Calculated properties

TiTaS₂Se₂ (#12) was studied in r²SCAN+D3(BJ), where its ⟨d⟩ from the Ti site to its 6 NNs equals 2.512 Å. WTiSn₂Se₈ (tungsten titanium tin selenide) (#12) was studied in PET-OMat-S (machine-learned potential), where its enthalpy of formation equals -0.49 eV/atom. intermetallic Nb₅Mo₄Co (#123) was studied in SevenNet-l3i5 (machine-learned potential), where its enthalpy of formation equals -0.11 eV/atom. Within r²SCAN, NaBaCdSb (sodium barium cadmium antimonide) (#215) is found to have an enthalpy of formation of -0.53 eV/atom.